crystal & system & functional & remark & result \\
\hline
amorphous InGaZnO4 & O atom (neighbours Ga at 2.04 Å (which has 5 O), In at 2.08 Å (5 O), In at 2.09 Å (5 O), Zn at 2.26 Å (5 O); 2.48 Å from the defect) at interstitial H (charge -1; as H on metal; nearest metals Zn at 1.6 Å, Ga at 1.8 Å, Ga at 2.7 Å, In at 3.1 Å and Ga at 3.3 Å) & LAK on r2SCAN geometries & such values missed their lab check; a learned potential made the glass; usually not the lowest form at this charge & ¹⁷O quadrupolar coupling constant C_Q 3.56 MHz; quadrupolar asymmetry parameter η$_Q$ 0.11 \\
a-In–Ga–Zn–O with cation ratio In:Ga:Zn = 4:2:3 & O atom (bonded to 2 In and 2 Zn at 1.97 to 2.31 Å), defect-free, quenched sample 4 & LAK on r2SCAN geometries & such values missed their lab check; a learned potential made the glass & ¹⁷O quadrupolar coupling constant C_Q 2.59 MHz \\
amorphous In-Ga-Zn oxide (In:Ga:Zn = 5:1:3) & O atom (bonded to 2 In and 2 Zn at 1.91 to 2.50 Å), defect-free, quenched sample 4 & DFT (r2SCAN) & such values missed their lab check; a learned potential made the glass & ¹⁷O quadrupolar coupling constant C_Q -2.67 MHz; quadrupolar asymmetry parameter η$_Q$ 0.59 \\
amorphous In-Ga-Zn oxide (In:Ga:Zn = 2:2:1) & O atom (bonded to 1 In, 1 Ga and 1 Zn at 1.86 to 2.15 Å), defect-free, quenched sample 5 & DFT (r2SCAN) & such values missed their lab check; a learned potential made the glass & ¹⁷O quadrupolar coupling constant C_Q 5.97 MHz; quadrupolar asymmetry parameter η$_Q$ 0.71 \\
a-In–Ga–Zn–O with cation ratio In:Ga:Zn = 4:1:1 & O atom (bonded to 2 In and 2 Zn; 2.89 Å from the defect) at an O vacancy holding one H (charge +1; as H on metal; the missing O was bonded to 3 In and 1 Ga; nearest metals In at 2.2 Å, In at 2.3 Å, Zn at 2.8 Å, In at 2.8 Å and Ga at 3.3 Å) & HSE06 on r2SCAN geometries & such values missed their lab check; a learned potential made the glass & ¹⁷O quadrupolar coupling constant C_Q -1.37 MHz \\
amorphous In-Ga-Zn oxide (In:Ga:Zn = 1:2:1) & O atom (bonded to 2 Ga and 1 Zn; 3.10 Å from the defect) at an O vacancy holding one H (charge -1; as H on metal; the missing O was bonded to 1 In and 2 Ga; nearest metals Ga at 1.9 Å, In at 2.5 Å, Ga at 2.7 Å, In at 3.0 Å and In at 3.6 Å) & HSE06 on r2SCAN geometries & such values missed their lab check; a learned potential made the glass; metals trap two of the electrons, and in HSE06 such forms are almost never as stable as charge +1; includes a lasting rearrangement of the glass & ¹⁷O quadrupolar coupling constant C_Q 5.58 MHz \\
a-In–Ga–Zn–O with cation ratio In:Ga:Zn = 1:1:2 & O atom (bonded to 1 In, 1 Ga and 2 Zn; 3.82 Å from the defect) at an O vacancy (charge 0; the missing O was bonded to 1 In and 3 Zn; nearest metals In at 1.6 Å, Zn at 1.8 Å, Zn at 2.3 Å, Zn at 2.4 Å and Ga at 3.6 Å) & DFT (r2SCAN) & such values missed their lab check; a learned potential made the glass & ¹⁷O quadrupolar coupling constant C_Q 2.07 MHz; quadrupolar asymmetry parameter η$_Q$ 0.87 \\
amorphous In-Ga-Zn oxide (In:Ga:Zn = 1:3:2) & O atom (bonded to 2 Ga and 2 Zn; 3.79 Å from the defect) at an O vacancy holding two H (charge +2; as one H on metal and a hydroxyl; the missing O was bonded to 2 In, 1 Ga and 1 Zn; nearest metals Ga at 1.7 Å, In at 2.2 Å, Zn at 2.6 Å, In at 2.7 Å and Ga at 3.7 Å) & LAK on r2SCAN geometries & such values missed their lab check; a learned potential made the glass & ¹⁷O quadrupolar coupling constant C_Q 2.74 MHz \\